r²SCAN gives Al-site Ta in α-aluminum oxide (energetically preferred configuration in each charge state) (remark: not checked against measurements) a (+/2+) CTL above the VBM of 3.71 eV, a shift per unit pressure of the (+2/+1) defect level measured from the valence band edge, ET − EV of -3 meV/GPa and a pressure coefficient of EC − ε(+2/+1) of 52 meV/GPa.
HISS gives Si-site Ag in 4H-silicon carbide (Si(h) site, total magnetization 2 μ_B (q = +1) and 3 μ_B (q = 0)) (remark: this method missed its lab check) a (0/+) CTL above the VBM of 0.42 eV and a (0/+) CTL below the CBM of 3.26 eV.
r²SCAN gives Si-site Pd in β-silicon nitride (total magnetic moment 1 μB for q = -3 and 0 μB for q = -4) (remark: an unsure charge correction; this method missed its lab check) a (4-/3-) CTL above the VBM of 3.83 eV and a (4-/3-) CTL below the CBM of 1.16 eV.
HISS predicts that an interstitial H atom in silicon (spin state with total moment 1 μB for defect charge 0 and 0 μB for defect charge -1, metastable form of the defect at charge 0) (remark: one charge is never the lowest (negative U); this method missed its lab check) has a (-/0) CTL above the VBM of 0.69 eV and a (-/0) CTL below the CBM of 0.73 eV. Measurements on Si (Fd-3m) find a defect level above the valence band of 0.48 eV (for H, acceptor level (0/-), interstitial atomic hydrogen) and a defect level below the conduction band of 0.65 eV (for H, acceptor level, H at bond-centre (0) to tetrahedral interstitial (-), proton-implanted).
DD-r2SCAN predicts that O-site Te in monoclinic hafnia (P2_1/c) (O sublattice position coordinated by 3 Hf atoms, mean separation 2.08 Å, total spin magnetization 0 μB (charge state 0), 1 μB (charge state -1)) has a (-/0) CTL above the VBM of 5.89 eV and a (-/0) CTL below the CBM of 0.69 eV.
r2SCAN with HSE06 band edges gives an interstitial H atom in tetragonal zirconium dioxide (P4_2/nmc) (remark: the host's gap may be too narrow) a (-/+) CTL above the VBM of 4.00 eV and a (-/+) CTL below the CBM of 1.71 eV.
r2SCAN with HSE06 band edges predicts that Ru on Si's site in Si2ON2 (Cmc21) (remark: less sure for a partly filled d or f shell; a charge may not be stable; the host's gap may be too narrow) has a (2-/-) CTL above the VBM of 5.12 eV and a (2-/-) CTL below the CBM of 1.49 eV.
rev-vdW-DF2 gives W-site Sb in free-standing 2H-WS2 single layer (remark: such values missed their lab check) a (2-/-) CTL above the VBM of 2.37 eV, a (2-/-) CTL below the CBM of -0.50 eV and a (-1/-2) transition level referenced to vacuum of -3.56 eV.
r²SCAN predicts that interstitial Al in aluminum nitride (energetically preferred configuration in each charge state) (remark: not checked against measurements) has a (+/3+) CTL above the VBM of 3.08 eV, a shift per unit pressure of the (+3/+1) defect level measured from the valence band edge, ET − EV of 25 meV/GPa and a pressure coefficient of EC − ε(+3/+1) of 17 meV/GPa.
HSE06 gives a C–C defect pair (C_O–C_O) in bixbyite indium(III) oxide (energetically preferred configuration in each charge state) (remark: not checked against measurements) a (2+/4+) CTL above the VBM of 1.54 eV, a shift per unit pressure of the (+4/+2) defect level measured from the valence band edge, ET − EV of -38 meV/GPa and a pressure coefficient of EC − ε(+4/+2) of 75 meV/GPa.
dielectric-dependent range-separated hybrid r2SCAN predicts that substitutional V at the W site in freestanding monolayer 2H-WSe2 under 4% biaxial tensile strain (remark: such values missed their lab check) has a (0/+) CTL above the VBM of 0.10 eV, a (0/+) CTL below the CBM of 1.85 eV, a (+1/0) transition level referenced to vacuum of -5.74 eV, a (-/0) CTL above the VBM of 0.99 eV, a (-/0) CTL below the CBM of 0.97 eV and a (0/-1) transition level referenced to vacuum of -4.86 eV.
r²SCAN gives Zn-site Ru in zinc oxide (energetically preferred configuration in each charge state) (remark: not checked against measurements) a (+/2+) CTL above the VBM of 0.69 eV, a shift per unit pressure of the (+2/+1) defect level measured from the valence band edge, ET − EV of -14 meV/GPa and a pressure coefficient of EC − ε(+2/+1) of 24 meV/GPa.
HSE06 gives Dy-site In in bixbyite dysprosia (8a site, CN = 6 (O), d_avg = 2.28 Å) (remark: the host's gap may be too narrow; 4f levels left out) a (2-/0) CTL above the VBM of 4.92 eV and a (2-/0) CTL below the CBM of 0.55 eV.
rev-vdW-DF2 predicts that an adatom of Al on free-standing monolayer phosphorene (remark: such values missed their lab check) has a (0/+) CTL above the VBM of 0.57 eV, a (0/+) CTL below the CBM of 0.21 eV, a (+1/0) transition level referenced to vacuum of -4.58 eV, a (-/0) CTL above the VBM of 1.09 eV, a (-/0) CTL below the CBM of -0.31 eV and a (0/-1) transition level referenced to vacuum of -4.07 eV.
PBEsol on r2SCAN geometries gives interstitial Mo in a-C:H (36 at.% H) (averaged over cells with only the lowest-energy site of each counted) (remark: not checked against measurements; the glass is a bond-switching model; an electronic state is unsure) a (0/+) CTL above the VBM of 0.21 eV.
r2SCAN+rVV10 gives Na on Mo's site in free-standing monolayer 2H-MoS2 (remark: such values missed their lab check) a (0/+) CTL above the VBM of 0.04 eV, a (0/+) CTL below the CBM of 1.73 eV, a (+1/0) transition level referenced to vacuum of -6.12 eV, a (-/0) CTL above the VBM of 0.91 eV, a (-/0) CTL below the CBM of 0.86 eV and a (0/-1) transition level referenced to vacuum of -5.25 eV.